Q: What does r²SCAN give for tetragonal Mg₂FePd₉ (space group P4/mmm)?
A: The net magnetic moment μ is 0.4 Bohr magnetons per atom.

Q: What does r2SCAN shifted to the HSE06 gap give for syngenite K₂Ca(SO₄)₂·H₂O?
A: The long-wavelength refractive index is 1.55, the electronic dielectric constant is 2.41, the refractive index n (λ = 589 nm) is 1.56, the zero-frequency electronic birefringence Δn(0) is 0.011, the birefringence at 589 nm is 0.011 and the constringence is 84.
In the lab, it shows a size of the birefringence of 0.017 (syngenite).

Task: estimate the r2SCAN+U result for tetragonal CoFeAlO₄ (space group P4₁).
Answer: electron effective mass along c 6.2 m_e

Q: What does r²SCAN give for YZn2 (space group Imma)?
A: The average volume per atom is 20 Å³ per atom.

Q: What does r²SCAN give for orthorhombic MnFe₁₄Ga (space group Cmmm)?
A: The m(Mn) is 3.17 Bohr magnetons and the m(Ga) is -0.14 Bohr magnetons.

Q: What does r²SCAN give for rhombohedral Ca₆Cr₂N₆H (space group R3̄)?
A: The maximum local spin magnetic moment μ_spin within a sphere is 1.04 Bohr magnetons.

Task: estimate the r²SCAN result for CoRuIr2 (space group P4/mmm).
Answer: m(Co) 1.98 Bohr magnetons, m(Ru) -0.30 Bohr magnetons and m(Ir) 0.27 Bohr magnetons

Q: What does r2SCAN+U give for monoclinic Cs₂KMn₃F₁₂ (space group C2/c)?
A: The elastic constant C11 is 68.0 GPa, the elastic constant C12 is 27.1 GPa, the elastic constant C13 is 14.8 GPa, the elastic constant C22 is 67.3 GPa, the elastic constant C23 is 14.3 GPa and the elastic constant C33 is 46.3 GPa.

Q: What does r²SCAN give for tetragonal Ag₃F₄ (space group I4̄2d)?
A: The Ag 4d orbital occupancy per atom is 9.7, the occupied Ag 4d band centre relative to the VBM is -1.68 eV, the F 2p orbital occupancy per atom is 5.7 and the occupied F 2p band centre relative to the VBM is -3.83 eV.

Q: What does r2SCAN+rVV10 give for monoclinic ordered SnTe₀.₅Se₀.₂₅S₀.₂₅ (space group P2/m)?
A: The ΔEf is -0.3 eV per atom.

Task: estimate the r²SCAN result for orthorhombic Cu₅Al₃ (space group Cmmm) (remark: metallic, and in good metals electrons carry most of the heat).
Answer: B/G ratio 2.73, compressional wave velocity 5.68 km/s, shear-wave speed cs 2.82 km/s, vm 3.16 km/s, ΘD 406 K and κL,min 1.2 W/m·K

Task: estimate the r²SCAN result for tetragonal La₂MgO₂Se₂ (space group P4̄m2).
Answer: elastic constant C11 147 GPa, elastic constant C12 34.3 GPa, elastic constant C13 42.1 GPa, elastic constant C33 94.8 GPa, elastic constant C44 31.6 GPa and elastic constant C66 39.4 GPa